Relaxed structures from a DFT study of IrCl3 adsorbed on Ir(111) precovered with 7.8 Cl per nm²

They can include metastable forms and reference structures, such as a clean host or a free molecule. Learned potentials proposed many of the starting structures, and made any amorphous part.

A slab (Cl11Ir97), relaxed in rev-vdW-DF2 with the first 64 atoms held:
108
Lattice="10.9144 0 0 -5.4572 9.4522 0 0 0 30" pbc="T T F"
Ir 1.364 0.788 6
Ir 4.093 0.788 6
Ir 6.822 0.788 6
Ir 9.55 0.788 6
Ir 0 3.151 6
Ir 2.729 3.151 6
Ir 5.457 3.151 6
Ir 8.186 3.151 6
Ir -1.364 5.514 6
Ir 1.364 5.514 6
Ir 4.093 5.514 6
Ir 6.822 5.514 6
Ir -2.729 7.877 6
Ir 0 7.877 6
Ir 2.729 7.877 6
Ir 5.457 7.877 6
Ir 0 0 8.228
Ir 2.729 0 8.228
Ir 5.457 0 8.228
Ir 8.186 0 8.228
Ir -1.364 2.363 8.228
Ir 1.364 2.363 8.228
Ir 4.093 2.363 8.228
Ir 6.822 2.363 8.228
Ir -2.729 4.726 8.228
Ir 0 4.726 8.228
Ir 2.729 4.726 8.228
Ir 5.457 4.726 8.228
Ir -4.093 7.089 8.228
Ir -1.364 7.089 8.228
Ir 1.364 7.089 8.228
Ir 4.093 7.089 8.228
Ir 0 1.575 10.456
Ir 2.729 1.575 10.456
Ir 5.457 1.575 10.456
Ir 8.186 1.575 10.456
Ir -1.364 3.938 10.456
Ir 1.364 3.938 10.456
Ir 4.093 3.938 10.456
Ir 6.822 3.938 10.456
Ir -2.729 6.301 10.456
Ir 0 6.301 10.456
Ir 2.729 6.301 10.456
Ir 5.457 6.301 10.456
Ir -4.093 8.665 10.456
Ir -1.364 8.665 10.456
Ir 1.364 8.665 10.456
Ir 4.093 8.665 10.456
Ir 1.364 0.788 12.684
Ir 4.093 0.788 12.684
Ir 6.822 0.788 12.684
Ir 9.55 0.788 12.684
Ir 0 3.151 12.684
Ir 2.729 3.151 12.684
Ir 5.457 3.151 12.684
Ir 8.186 3.151 12.684
Ir -1.364 5.514 12.684
Ir 1.364 5.514 12.684
Ir 4.093 5.514 12.684
Ir 6.822 5.514 12.684
Ir -2.729 7.877 12.684
Ir 0 7.877 12.684
Ir 2.729 7.877 12.684
Ir 5.457 7.877 12.684
Ir 0.009 0.021 14.882
Ir 5.467 0.005 14.871
Ir 4.087 2.37 14.918
Ir 6.836 2.357 14.879
Ir -2.704 4.72 14.941
Ir 5.473 4.732 14.913
Ir -4.08 7.081 14.877
Ir -1.361 7.072 14.899
Ir 1.372 7.069 14.892
Ir 4.093 7.073 14.882
Ir -2.72 9.445 14.924
Ir 2.74 9.44 14.926
Ir -1.354 2.363 14.968
Ir 1.369 2.369 14.979
Ir 0.012 4.71 14.981
Ir 2.73 4.719 14.96
Ir 5.48 6.276 17.038
Ir -4.061 8.665 17.033
Ir -1.361 8.675 17.041
Ir 1.381 8.66 17.037
Ir 4.094 8.659 17.027
Ir 2.775 1.541 17.124
Ir 5.467 1.581 17.089
Ir 4.12 3.949 17.103
Ir 6.823 3.949 17.072
Ir -2.724 6.306 17.138
Ir 0.005 6.285 17.075
Ir 2.742 6.316 17.137
Ir 8.17 1.536 17.174
Ir 0.016 1.556 17.161
Ir -1.377 3.939 17.187
Ir 1.386 3.937 17.194
Cl 5.47 7.863 18.897
Cl 0.002 7.866 18.959
Ir 6.507 2.567 19.223
Cl 3.114 1.022 19.366
Cl 0.053 1.357 19.435
Cl 4.66 3.985 19.405
Cl -2.815 6.535 19.443
Cl 2.806 6.586 19.444
Cl 7.977 0.789 19.459
Cl -1.623 3.859 19.456
Cl 1.423 3.991 19.461
Cl 6.383 2.607 21.5

A slab (Cl11Ir97), relaxed in rev-vdW-DF2 with the first 64 atoms held:
108
Lattice="10.9144 0 0 -5.4572 9.4522 0 0 0 30" pbc="T T F"
Ir 1.364 0.788 6
Ir 4.093 0.788 6
Ir 6.822 0.788 6
Ir 9.55 0.788 6
Ir 0 3.151 6
Ir 2.729 3.151 6
Ir 5.457 3.151 6
Ir 8.186 3.151 6
Ir -1.364 5.514 6
Ir 1.364 5.514 6
Ir 4.093 5.514 6
Ir 6.822 5.514 6
Ir -2.729 7.877 6
Ir 0 7.877 6
Ir 2.729 7.877 6
Ir 5.457 7.877 6
Ir 0 0 8.228
Ir 2.729 0 8.228
Ir 5.457 0 8.228
Ir 8.186 0 8.228
Ir -1.364 2.363 8.228
Ir 1.364 2.363 8.228
Ir 4.093 2.363 8.228
Ir 6.822 2.363 8.228
Ir -2.729 4.726 8.228
Ir 0 4.726 8.228
Ir 2.729 4.726 8.228
Ir 5.457 4.726 8.228
Ir -4.093 7.089 8.228
Ir -1.364 7.089 8.228
Ir 1.364 7.089 8.228
Ir 4.093 7.089 8.228
Ir 0 1.575 10.456
Ir 2.729 1.575 10.456
Ir 5.457 1.575 10.456
Ir 8.186 1.575 10.456
Ir -1.364 3.938 10.456
Ir 1.364 3.938 10.456
Ir 4.093 3.938 10.456
Ir 6.822 3.938 10.456
Ir -2.729 6.301 10.456
Ir 0 6.301 10.456
Ir 2.729 6.301 10.456
Ir 5.457 6.301 10.456
Ir -4.093 8.665 10.456
Ir -1.364 8.665 10.456
Ir 1.364 8.665 10.456
Ir 4.093 8.665 10.456
Ir 1.364 0.788 12.684
Ir 4.093 0.788 12.684
Ir 6.822 0.788 12.684
Ir 9.55 0.788 12.684
Ir 0 3.151 12.684
Ir 2.729 3.151 12.684
Ir 5.457 3.151 12.684
Ir 8.186 3.151 12.684
Ir -1.364 5.514 12.684
Ir 1.364 5.514 12.684
Ir 4.093 5.514 12.684
Ir 6.822 5.514 12.684
Ir -2.729 7.877 12.684
Ir 0 7.877 12.684
Ir 2.729 7.877 12.684
Ir 5.457 7.877 12.684
Ir 2.724 0.01 14.89
Ir 5.455 0.005 14.9
Ir 4.088 2.37 14.938
Ir 6.827 2.359 14.882
Ir -0.004 4.702 14.881
Ir 2.742 4.718 14.898
Ir 5.448 4.726 14.939
Ir 8.18 4.725 14.901
Ir -1.348 7.079 14.878
Ir 1.383 7.105 14.881
Ir 6.81 7.088 14.89
Ir 8.191 0 14.957
Ir 10.906 0.005 14.968
Ir -1.361 2.358 14.958
Ir 1.367 2.359 14.966
Ir 4.098 7.089 14.966
Ir -2.727 6.274 17.027
Ir -0.008 6.306 17.004
Ir -1.34 8.677 17.027
Ir 5.453 1.577 17.094
Ir 8.18 1.578 17.106
Ir 1.352 3.923 17.067
Ir 6.818 3.941 17.093
Ir -1.392 3.967 17.108
Ir 2.735 6.319 17.067
Ir -4.1 8.668 17.061
Ir 1.325 8.673 17.108
Ir 0.005 1.587 17.176
Ir 2.739 1.556 17.167
Ir 4.088 3.941 17.175
Ir 5.479 6.302 17.167
Ir 4.085 8.654 17.176
Cl 1.305 5.548 18.943
Cl -2.683 7.851 18.914
Ir 5.814 2.943 19.249
Cl 2.986 1.285 19.448
Cl 7.816 1.789 19.395
Cl -1.633 4.543 19.36
Cl 5.838 6.225 19.448
Cl 0.706 8.594 19.36
Cl 0.04 1.764 19.451
Cl 3.82 4.097 19.513
Cl 3.948 8.534 19.451
Cl 5.938 2.872 21.522

A slab (Cl11Ir97), relaxed in rev-vdW-DF2 with the first 64 atoms held:
108
Lattice="10.9144 0 0 -5.4572 9.4522 0 0 0 30" pbc="T T F"
Ir 1.364 0.788 6
Ir 4.093 0.788 6
Ir 6.822 0.788 6
Ir 9.55 0.788 6
Ir 0 3.151 6
Ir 2.729 3.151 6
Ir 5.457 3.151 6
Ir 8.186 3.151 6
Ir -1.364 5.514 6
Ir 1.364 5.514 6
Ir 4.093 5.514 6
Ir 6.822 5.514 6
Ir -2.729 7.877 6
Ir 0 7.877 6
Ir 2.729 7.877 6
Ir 5.457 7.877 6
Ir 0 0 8.228
Ir 2.729 0 8.228
Ir 5.457 0 8.228
Ir 8.186 0 8.228
Ir -1.364 2.363 8.228
Ir 1.364 2.363 8.228
Ir 4.093 2.363 8.228
Ir 6.822 2.363 8.228
Ir -2.729 4.726 8.228
Ir 0 4.726 8.228
Ir 2.729 4.726 8.228
Ir 5.457 4.726 8.228
Ir -4.093 7.089 8.228
Ir -1.364 7.089 8.228
Ir 1.364 7.089 8.228
Ir 4.093 7.089 8.228
Ir 0 1.575 10.456
Ir 2.729 1.575 10.456
Ir 5.457 1.575 10.456
Ir 8.186 1.575 10.456
Ir -1.364 3.938 10.456
Ir 1.364 3.938 10.456
Ir 4.093 3.938 10.456
Ir 6.822 3.938 10.456
Ir -2.729 6.301 10.456
Ir 0 6.301 10.456
Ir 2.729 6.301 10.456
Ir 5.457 6.301 10.456
Ir -4.093 8.665 10.456
Ir -1.364 8.665 10.456
Ir 1.364 8.665 10.456
Ir 4.093 8.665 10.456
Ir 1.364 0.788 12.684
Ir 4.093 0.788 12.684
Ir 6.822 0.788 12.684
Ir 9.55 0.788 12.684
Ir 0 3.151 12.684
Ir 2.729 3.151 12.684
Ir 5.457 3.151 12.684
Ir 8.186 3.151 12.684
Ir -1.364 5.514 12.684
Ir 1.364 5.514 12.684
Ir 4.093 5.514 12.684
Ir 6.822 5.514 12.684
Ir -2.729 7.877 12.684
Ir 0 7.877 12.684
Ir 2.729 7.877 12.684
Ir 5.457 7.877 12.684
Ir 5.467 0.001 14.938
Ir 8.192 0.002 14.897
Ir 1.375 2.373 14.902
Ir 4.086 2.35 14.878
Ir 6.834 2.363 14.892
Ir 9.533 2.354 14.911
Ir -0.02 4.717 14.901
Ir 2.751 4.732 14.906
Ir 5.478 4.743 14.89
Ir 1.355 7.086 14.866
Ir 4.114 7.098 14.908
Ir 5.46 9.443 14.915
Ir -2.728 4.724 14.961
Ir -4.077 7.09 14.975
Ir -1.37 7.085 14.967
Ir -2.72 9.446 14.967
Ir 0.024 1.58 17.038
Ir 5.456 1.554 17.049
Ir 4.085 3.954 17.028
Ir 2.761 6.284 17.016
Ir 2.721 1.611 17.12
Ir -1.363 3.902 17.131
Ir 1.361 3.93 17.061
Ir 6.841 3.941 17.069
Ir 0.006 6.275 17.082
Ir 1.344 8.649 17.052
Ir -1.331 8.67 17.148
Ir 4.135 8.699 17.13
Ir 8.179 1.555 17.187
Ir -2.711 6.29 17.188
Ir 5.46 6.296 17.15
Ir -4.079 8.678 17.154
Cl 5.447 3.193 18.922
Cl 2.674 7.827 18.95
Cl 1.034 5.3 19.085
Ir 9.963 0.954 19.289
Cl 2.604 2.113 19.395
Cl -1.234 3.447 19.436
Cl -0.89 8.852 19.412
Cl -4.514 9.02 19.437
Cl -2.609 6.181 19.472
Cl 5.193 6.155 19.452
Cl 7.636 1.289 19.578
Cl 10.21 1.005 21.582

A slab (Cl11Ir97), relaxed in rev-vdW-DF2 with the first 64 atoms held:
108
Lattice="10.9144 0 0 -5.4572 9.4522 0 0 0 30" pbc="T T F"
Ir 1.364 0.788 6
Ir 4.093 0.788 6
Ir 6.822 0.788 6
Ir 9.55 0.788 6
Ir 0 3.151 6
Ir 2.729 3.151 6
Ir 5.457 3.151 6
Ir 8.186 3.151 6
Ir -1.364 5.514 6
Ir 1.364 5.514 6
Ir 4.093 5.514 6
Ir 6.822 5.514 6
Ir -2.729 7.877 6
Ir 0 7.877 6
Ir 2.729 7.877 6
Ir 5.457 7.877 6
Ir 0 0 8.228
Ir 2.729 0 8.228
Ir 5.457 0 8.228
Ir 8.186 0 8.228
Ir -1.364 2.363 8.228
Ir 1.364 2.363 8.228
Ir 4.093 2.363 8.228
Ir 6.822 2.363 8.228
Ir -2.729 4.726 8.228
Ir 0 4.726 8.228
Ir 2.729 4.726 8.228
Ir 5.457 4.726 8.228
Ir -4.093 7.089 8.228
Ir -1.364 7.089 8.228
Ir 1.364 7.089 8.228
Ir 4.093 7.089 8.228
Ir 0 1.575 10.456
Ir 2.729 1.575 10.456
Ir 5.457 1.575 10.456
Ir 8.186 1.575 10.456
Ir -1.364 3.938 10.456
Ir 1.364 3.938 10.456
Ir 4.093 3.938 10.456
Ir 6.822 3.938 10.456
Ir -2.729 6.301 10.456
Ir 0 6.301 10.456
Ir 2.729 6.301 10.456
Ir 5.457 6.301 10.456
Ir -4.093 8.664 10.456
Ir -1.364 8.664 10.456
Ir 1.364 8.664 10.456
Ir 4.093 8.664 10.456
Ir 1.364 0.788 12.684
Ir 4.093 0.788 12.684
Ir 6.822 0.788 12.684
Ir 9.55 0.788 12.684
Ir 0 3.151 12.684
Ir 2.729 3.151 12.684
Ir 5.457 3.151 12.684
Ir 8.186 3.151 12.684
Ir -1.364 5.514 12.684
Ir 1.364 5.514 12.684
Ir 4.093 5.514 12.684
Ir 6.822 5.514 12.684
Ir -2.729 7.877 12.684
Ir 0 7.877 12.684
Ir 2.729 7.877 12.684
Ir 5.457 7.877 12.684
Ir 2.741 0.009 14.925
Ir 8.183 0.006 14.908
Ir 1.363 2.35 14.913
Ir 4.104 2.345 14.916
Ir -1.35 2.354 14.898
Ir 6.818 2.355 14.893
Ir -2.722 4.724 14.869
Ir -0.012 4.718 14.918
Ir 2.739 4.735 14.909
Ir 5.478 4.715 14.931
Ir -4.09 7.087 14.899
Ir -1.352 7.088 14.919
Ir 1.359 7.08 14.9
Ir 4.109 7.077 14.903
Ir 5.452 9.439 14.929
Ir 0.001 9.433 14.962
Ir 8.195 1.55 17.05
Ir 1.367 3.938 17.048
Ir -2.723 6.295 17.038
Ir 0.011 1.552 17.128
Ir 2.737 1.6 17.12
Ir 5.469 1.554 17.148
Ir -1.337 3.944 17.063
Ir 4.103 3.933 17.066
Ir 6.807 3.943 17.073
Ir 2.749 6.244 17.081
Ir 0.005 6.27 17.129
Ir 5.489 6.285 17.14
Ir 1.355 8.648 17.08
Ir -4.084 8.651 17.062
Ir -1.383 8.655 17.139
Ir 4.123 8.655 17.072
Cl 8.224 3.263 18.971
Cl 2.734 7.844 18.979
Cl -0.143 1.107 19.398
Cl 2.792 2.329 19.397
Cl 0.085 5.823 19.407
Cl 5.74 6.219 19.438
Cl -2.048 8.461 19.423
Cl 5.854 1.311 19.495
Ir 3.958 0.85 20.809
Cl 2.082 0.415 22.041
Cl 4.481 2.642 22.14
Cl -0.227 8.893 22.092

A slab (Cl8Ir96), relaxed in rev-vdW-DF2 with the first 64 atoms held:
104
Lattice="10.9144 0 0 -5.4572 9.4522 0 0 0 30" pbc="T T F"
Ir 1.364 0.788 6
Ir 4.093 0.788 6
Ir 6.822 0.788 6
Ir 9.55 0.788 6
Ir 0 3.151 6
Ir 2.729 3.151 6
Ir 5.457 3.151 6
Ir 8.186 3.151 6
Ir -1.364 5.514 6
Ir 1.364 5.514 6
Ir 4.093 5.514 6
Ir 6.822 5.514 6
Ir -2.729 7.877 6
Ir 0 7.877 6
Ir 2.729 7.877 6
Ir 5.457 7.877 6
Ir 0 0 8.228
Ir 2.729 0 8.228
Ir 5.457 0 8.228
Ir 8.186 0 8.228
Ir -1.364 2.363 8.228
Ir 1.364 2.363 8.228
Ir 4.093 2.363 8.228
Ir 6.822 2.363 8.228
Ir -2.729 4.726 8.228
Ir 0 4.726 8.228
Ir 2.729 4.726 8.228
Ir 5.457 4.726 8.228
Ir -4.093 7.089 8.228
Ir -1.364 7.089 8.228
Ir 1.364 7.089 8.228
Ir 4.093 7.089 8.228
Ir 0 1.575 10.456
Ir 2.729 1.575 10.456
Ir 5.457 1.575 10.456
Ir 8.186 1.575 10.456
Ir -1.364 3.938 10.456
Ir 1.364 3.938 10.456
Ir 4.093 3.938 10.456
Ir 6.822 3.938 10.456
Ir -2.729 6.301 10.456
Ir 0 6.301 10.456
Ir 2.729 6.301 10.456
Ir 5.457 6.301 10.456
Ir -4.093 8.665 10.456
Ir -1.364 8.665 10.456
Ir 1.364 8.665 10.456
Ir 4.093 8.665 10.456
Ir 1.364 0.788 12.684
Ir 4.093 0.788 12.684
Ir 6.822 0.788 12.684
Ir 9.55 0.788 12.684
Ir 0 3.151 12.684
Ir 2.729 3.151 12.684
Ir 5.457 3.151 12.684
Ir 8.186 3.151 12.684
Ir -1.364 5.514 12.684
Ir 1.364 5.514 12.684
Ir 4.093 5.514 12.684
Ir 6.822 5.514 12.684
Ir -2.729 7.877 12.684
Ir 0 7.877 12.684
Ir 2.729 7.877 12.684
Ir 5.457 7.877 12.684
Ir 0.01 0.009 14.896
Ir 5.46 0.005 14.883
Ir -1.35 2.355 14.901
Ir 4.079 2.371 14.869
Ir 6.81 2.352 14.9
Ir -2.719 4.729 14.9
Ir 2.716 4.733 14.939
Ir 5.473 4.733 14.934
Ir -4.084 7.086 14.891
Ir -1.365 7.083 14.9
Ir 1.376 7.08 14.897
Ir 4.092 7.079 14.893
Ir -2.728 9.443 14.945
Ir 1.364 2.362 14.97
Ir 0 4.721 14.964
Ir 2.734 9.448 14.958
Ir 8.173 1.542 17.083
Ir 2.754 1.579 17.108
Ir 5.448 1.594 17.09
Ir -1.354 3.94 17.071
Ir 4.109 3.95 17.052
Ir 6.791 3.942 17.072
Ir 0.006 6.287 17.07
Ir 2.75 6.304 17.149
Ir 5.475 6.263 17.073
Ir -4.054 8.665 17.069
Ir -1.377 8.66 17.053
Ir 1.39 8.686 17.081
Ir 4.078 8.674 17.066
Ir 0.005 1.554 17.154
Ir 1.369 3.944 17.175
Ir -2.711 6.287 17.151
Cl 5.518 7.844 18.926
Cl 8.107 3.097 18.981
Cl 0.011 7.948 18.971
Cl 4.106 1.829 19.143
Cl -0.085 1.381 19.462
Cl 1.192 4.041 19.452
Cl -2.68 6.277 19.481
Cl 2.861 6.471 19.458
